| compound | symmetry | system | method | result |
|---|---|---|---|---|
| Bi2Sb2P3I3 | Cm | -1% biaxial strain in the (001) plane | PBE+D3(BJ) | density of states within about 0.2 eV of the Fermi level 0.311 states/eV per atom; energy relative to the unstrained cell 0.969 meV/atom; mean in-plane stress, positive in tension -0.548 GPa |
| intermetallic Mo7Co | Cmmm | - | DFT (PBEsol) | density of states within about 0.2 eV of the Fermi level 0.875 states/eV per atom; spin polarisation near the Fermi level -10.77 %; largest spin moment on one atom 1.267 μB |